When a (100)-oriented surface of KLiTlGaF$_{6}$ (#216) is calculated with DFT (r2SCAN), the surface energy per unit area is 0.4 J m-2.
When W$_{2}$Fe$_{7}$Ga$_{3}$ (#71) is calculated with DFT (r2SCAN), the compression modulus is 168 GPa.
When a (221)-oriented surface of RhCuAl$_{2}$ (#67) is calculated with DFT (r2SCAN), the surface energy per unit area is 1.9 J m-2.
When Zr$_{2}$Si$_{3}$ (#51) is calculated with DFT (r2SCAN), the magnetic moment per atom is 0.0 μ_B/atom.